Computed values

Sr3Zn (space group P4/mmm), +3% biaxial strain in the (001) plane by vdW-DF2 → DOS within ~0.2 eV of E_F 1.006 states/eV per atom, avg. Fermi velocity v_F 3.141 10⁵ m/s, ΔE vs. the undeformed cell 5.168 meV/atom, mean in-plane stress (negative in compression) 0.661 GPa